Calculated properties

MoSi₇C₈ in R3m, Ga dopant on a Si site (site 5 of 7), 3.57% Ga by GFN1-xTB (tight binding) (remark: doubtful: the average over energy may be far from the value at the Fermi level itself, and can even change the other way) => density of states N(E) averaged over approximately EF ± 0.4 eV 0.120 states/eV per atom
Hf₂Zr₂TiN₅ in C2/m by TPSS => density of states N(E) averaged over approximately EF ± 0.4 eV 0.363 states/eV per atom
NbSnS₃Se in P3m1, Cl dopant on a S site (site 1 of 3), 16.7% Cl by rev-vdW-DF2 => density of states N(E) averaged over approximately EF ± 0.4 eV 0.419 states/eV per atom
NbMoS₂Se₂ in P-6m2, neutral Mo vacancy defect, 24-atom cell by optB88-vdW => density of states N(E) averaged over approximately EF ± 0.4 eV 0.686 states/eV per atom
HfNbS₄ in P-3m1, Ta dopant on a Nb site, 1 in 4 by PBE+D3(BJ) => density of states N(E) averaged over approximately EF ± 0.4 eV 0.339 states/eV per atom
PtPdSi in I-4m2 by DFT (PBE) => density of states N(E) averaged over approximately EF ± 0.4 eV 0.418 states/eV per atom
CuBiOTe in P4/nmm, Sb dopant on a Te site, 1 in 8 by SCAN => density of states N(E) averaged over approximately EF ± 0.4 eV 0.170 states/eV per atom
TaPbS₂ in P6₃/mmc, Bi dopant on a Pb site, 1 in 8 by MS2 (remark: doubtful) => density of states N(E) averaged over approximately EF ± 0.4 eV 0.332 states/eV per atom
MgPtO₂ in R-3m by DFT (PBEsol) => density of states N(E) averaged over approximately EF ± 0.4 eV 0.730 states/eV per atom
RuAl₂ in P4/mmm, neutral interstitial Ru, 24-atom cell by DFT (PBEsol) => density of states N(E) averaged over approximately EF ± 0.4 eV 0.406 states/eV per atom
VNbS₄ in P-6m2, W dopant on a Nb site, 1 in 4 by r2SCAN meta-GGA => density of states N(E) averaged over approximately EF ± 0.4 eV 0.363 states/eV per atom, degree of spin polarisation around EF -2.09 %, total spin moment per cell 4.138 μB, highest spin magnetic moment among all atomic sites 0.993 μB
Ti₂HgC₂ in P4mm by DFT (PBE) => density of states N(E) averaged over approximately EF ± 0.4 eV 0.312 states/eV per atom
Pt₃PdSi₄ in Pm, neutral Si vacancy defect (site 1 of 4), 32-atom cell by DFT (PBEsol) => density of states N(E) averaged over approximately EF ± 0.4 eV 0.237 states/eV per atom
YCuAs₂ in P4/nmm by DFT (PBEsol) => density of states N(E) averaged over approximately EF ± 0.4 eV 0.239 states/eV per atom
NbWCrN₃ in P3m1 by DFT-LDA => density of states N(E) averaged over approximately EF ± 0.4 eV 0.526 states/eV per atom
WAs in P6₃mc, (10-10)-oriented surface, 7.9 Å film by DFT (PBE) (remark: doubtful) => density of states N(E) averaged over approximately EF ± 0.4 eV 0.840 states/eV per atom